DFT results

| Formula | Symmetry | System | Method | Remark | Result |
|---|---|---|---|---|---|
| NbTaC2 | No. 166 | - | HSE06 | - | mean density of states in a window of roughly ±0.2 eV centred on E_F 0.273 states/eV per atom; avg. Fermi velocity v_F 8.870 10⁵ m/s |
| NiAl4Si | No. 123 | - | HSE06 | - | mean density of states in a window of roughly ±0.2 eV centred on E_F 0.272 states/eV per atom; Hill-averaged shear modulus G_H 55.49 GPa; VRH-averaged elastic modulus E 140.9 GPa; elastic stiffness coefficient c11 180.4 GPa; elastic stiffness coefficient c12 73.06 GPa; elastic stiffness coefficient c13 64.19 GPa |
| WMo8 | No. 139 | biaxial ε_∥ = +2.4%, (100) plane | r2SCAN | - | mean density of states in a window of roughly ±0.2 eV centred on E_F 0.562 states/eV per atom; ΔE vs. the undeformed cell 30.28 meV per atom; average in-plane stress (tensile positive) 12.43 GPa |
| Mg2Pd | No. 140 | - | LDA | doubtful | mean density of states in a window of roughly ±0.2 eV centred on E_F 0.262 states/eV per atom |
| Sn4CdTe5 | No. 79 | lattice parameters set to Sn4GeTe5 values | HSE06 | - | mean density of states in a window of roughly ±0.2 eV centred on E_F 0.078 states/eV per atom |
| In2GaPBi2 | No. 156 | - | WC | - | mean density of states in a window of roughly ±0.2 eV centred on E_F 0.127 states/eV per atom |
| Au2CdGeTe4 | No. 121 | - | HSE12s | - | mean density of states in a window of roughly ±0.2 eV centred on E_F 0.015 states/eV per atom |
| ZrV4Mo | No. 216 | - | optB88-vdW | doubtful: the average over energy may be far from the value at the Fermi level itself, and can even change the other way | mean density of states in a window of roughly ±0.2 eV centred on E_F 1.449 states/eV per atom |
| PtCuAl2 | No. 8 | - | HSE06 | - | mean density of states in a window of roughly ±0.2 eV centred on E_F 0.187 states/eV per atom; avg. Fermi velocity v_F 9.752 10⁵ m/s |
| YNiHgGe2 | No. 119 | biaxial ε_∥ = +0.75%, (001) plane | r2SCAN+rVV10 | - | mean density of states in a window of roughly ±0.2 eV centred on E_F 0.245 states/eV per atom; ΔE vs. the undeformed cell 0.974 meV per atom; average in-plane stress (tensile positive) 1.002 GPa |
| Ti2SiSb3 | No. 115 | - | LDA | - | mean density of states in a window of roughly ±0.2 eV centred on E_F 0.394 states/eV per atom |
| Si2CGe | No. 186 | biaxial ε_∥ = -2.25%, (0001) plane | r2SCAN+D3(BJ) | - | mean density of states in a window of roughly ±0.2 eV centred on E_F 0.195 states/eV per atom; ΔE vs. the undeformed cell 11.39 meV per atom; average in-plane stress (tensile positive) -5.705 GPa |
| BaLaPd2Sb2 | No. 164 | - | HSE06 | - | mean density of states in a window of roughly ±0.2 eV centred on E_F 0.252 states/eV per atom |
| Ag5Sn | No. 155 | biaxial ε_∥ = +1.2%, (10-10) plane | MVS | - | mean density of states in a window of roughly ±0.2 eV centred on E_F 0.272 states/eV per atom |
| SrYSi4 | No. 119 | - | HSE06 | - | mean density of states in a window of roughly ±0.2 eV centred on E_F 0.257 states/eV per atom |
| RhAl3 | No. 223 | - | r2SCAN | - | mean density of states in a window of roughly ±0.2 eV centred on E_F 0.155 states/eV per atom; energy relative to the P63/mmc phase 64.02 meV per atom |